DFT results

According to r2SCAN+U and HSE06, MgMn2Si4O12 (space group C2, #5) has a static k value of 7.8. According to r2SCAN and HSE06, Gd2Ge2O7 (space group P1, #1) has a static k value of 15.2. According to r2SCAN+U and HSE06, Fe(SO4)F (space group C2/c) has a static k value of 9.5. At the r2SCAN and r2SCAN+rVV10 level, LiTlHPO3 (space group C2, #5) shows a static k value of 11.4. At the r2SCAN level, Sr7CaPd2O12 (space group R32, #155) shows a static k value of 13.8. At the r2SCAN level, Ba3SrO4 (space group Cmmm) shows a static k value of 54.5. According to r2SCAN, CuNbN2 (space group R-3m, #166) has a static k value of 367.0. According to r2SCAN+U and HSE06, Cr3BO6 (space group Pnma, #62) has a static k value of 8.8. According to r2SCAN+U and HSE06, Sc2AlMoO6 (space group R3, #146) has a static k value of 14.2. At the r2SCAN and HSE06 level, Li2Cu5Si4O14 (space group P-1, #2) shows a static k value of 7.2. According to r2SCAN and r2SCAN+rVV10, CsCuZrSe3 (space group Cmcm, #63) has a static k value of 72.3. At the r2SCAN and r2SCAN+rVV10 level, C12H12Br2CdN2O2 (space group P-1, #2) shows a static k value of 4.8. At the r2SCAN+U and HSE06 level, SrCrSn(PO4)3 (space group R-3, #148) shows a static k value of 9.2. At the r2SCAN level, Ag2AuGaF6 (space group C2/m, #12) shows a static k value of 7.6. At the r2SCAN level, BiAuO3 (space group Pbcm, #57) shows a static k value of 26.8. At the r2SCAN level, Sr3Ga2O6 (space group I4/mmm, #139) shows a static k value of 15.3. At the r2SCAN+U and HSE06 level, 6H-perovskite Ba3CoSb2O9 shows a static k value of 18.4. According to r2SCAN, Ga(SO4)F (space group P-1, #2) has a static k value of 6.6. According to r2SCAN, Ca3ZnGe5O14 (space group P321, #150) has a static k value of 18.4. According to r2SCAN, SrGe2O5 (space group Cmce, #64) has a static k value of 15.8. At the r2SCAN and r2SCAN+rVV10 level, Cu2HgI4 (space group P-42m, #111) shows a static k value of 9.6. According to r2SCAN+rVV10 and PBEsol+U, Bi6MnSe10 (space group R-3m, #166) has a static k value of 53.2. According to r2SCAN, YBiCu2O2Se2 (space group P4mm, #99) has a static k value of 39.9. At the r2SCAN level, IrSi3P2 (space group P1, #1) shows a static k value of 18.0.